AgCu$_4$Sc$_5$ (P4/mmm) by r2SCAN+rVV10 → shear modulus 43 GPa, E 113 GPa
InHf$_4$N$_2$(001) (Cmcm) by r²SCAN → surface formation energy 1.73 J m-2
W7Mo24Pt (Fm-3m), (111) surface by GGA-PBEsol → surface formation energy 3.34 J m-2
IrMo$_5$V$_6$ (Immm) by r²SCAN → shear modulus 105 GPa, E 275 GPa
Zn4CrSn3P16O48 (P1) by r²SCAN (remark: the magnetic order is undecided) → net magnetic moment μ 0.06 μ_B/atom
PdBaS$_2$ (Cmcm) by r²SCAN → crystallographic density D$_x$ 4.94 g cm⁻³, ΔE vs. competing phases 5 meV atom⁻¹, energy of cohesion 4.45 eV per atom
Be$_2$ZnTe$_3$ (Cc) by HSE → calculated lowest direct bandgap 3.14 eV, calculated band-gap energy (incl. SOC) 2.46 eV
BiPd$_3$ (Pmma) by r2SCAN+rVV10 → volume per atom 17.0 A^3/atom
CsScSe$_2$O$_6$ (P6$_3$) by r2SCAN+rVV10 → bulk modulus B 39 GPa
Al$_{31}$RhV$_{64}$C$_{32}$ (P-6m2) by r²SCAN → formation energy from the elements -0.59 eV per atom
InBi$_3$O$_6$ (R-3), interstitial H atom ($\mathrm{H_{i}}$) by the study of a defect (r2SCAN, against HSE06's band edges) → defect formation energy at mid-gap under the most favorable growth conditions 0.53 eV
GaPdLu(112) (Pnma) by r²SCAN → surface formation energy 1.45 J m-2
Mg$_3$Ca$_4$Sr$_2$Ba$_3$Si$_6$O$_{24}$ (P3) by r²SCAN → net magnetic moment μ 0.00 μ_B/atom
CsAu3Si2 (Pmmn), (111) surface by r²SCAN → work function 3.51 eV
Ga$_7$Ag$_{16}$SbB$_8$S$_{32}$ (I-4) by r2SCANh → calculated E$_{gap}$ 1.82 eV
SnAlAgTe$_4$(100) (I-4) by r2SCAN+rVV10 → ionisation energy 4.93 eV
InYBa$_2$Te$_5$(010) (Cmc2$_1$) by r2SCAN+rVV10 → ionisation energy 5.07 eV
SnCu$_4$P$_{10}$ (R3m) by r2SCAN+rVV10 → calculated E$_{gap}$ 0.49 eV
Bi$_4$CaO$_9$ (Cmc2$_1$) by HSE → calculated E$_{gap}$ 1.06 eV
GaBi$_{15}$Gd$_{16}$O$_{48}$ (R3) by r²SCAN → volume per atom 15.6 A^3/atom
hexagonal InSc$_3$(10-10) (P6$_3$/mmc) by r²SCAN → work function 3.87 eV
CuIrHf(103) (Imma) by r²SCAN → work function 4.30 eV
Ag$_2$RbSbS$_4$ (P3$_2$21) by a fit to the RPA's screening (on r2SCAN's bands) → range-separation parameter of the model dielectric function 1.21 Å⁻¹
MgTi5O10 (P21) by r2SCAN+U → formation energy from the elements -3.25 eV per atom